First-principles data

We ran DFT (PBEsol) on MgCd<sub>2</sub>Se<sub>2</sub>S in P2<sub>1</sub> and found that its formation energy per atom is -0.81 eV atom⁻¹.
We ran DFT (PBE) on CeLaH<sub>4</sub> in R-3m (remark: doubtful: it includes the strain energy of another functional's geometry) and found that its formation energy per atom is -0.56 eV atom⁻¹.
We ran SevenNet-l3i5 (machine-learned potential) on Hg<sub>2</sub>ZnCdTe<sub>4</sub> in I-42m and found that its formation energy per atom is -0.32 eV atom⁻¹.
We ran rVV10 on Al2BN3 in Amm2 and found that its formation energy per atom is -1.06 eV atom⁻¹.